{"compound": "LaY₂C₃O₉F₃", "space_group": "No. 38", "method": "GGA-PBEsol", "Γ-point frequency of the computational cell's topmost phonon branch [1/cm]": 1473}
{"compound": "rocksalt MgSe", "space_group": "No. 225", "method": "GGA-PBEsol", "Γ-point frequency of the computational cell's topmost phonon branch [1/cm]": 329.2}
{"compound": "V₅Ni", "space_group": "No. 2", "method": "MACE-MPA-0 (machine-learned potential)", "Γ-point frequency of the computational cell's topmost phonon branch [1/cm]": 262.8}
{"compound": "KNaZrCl₆", "space_group": "No. 82", "method": "PET-MAD-S 1.6 (machine-learned potential)", "Γ-point frequency of the computational cell's topmost phonon branch [1/cm]": 324.9}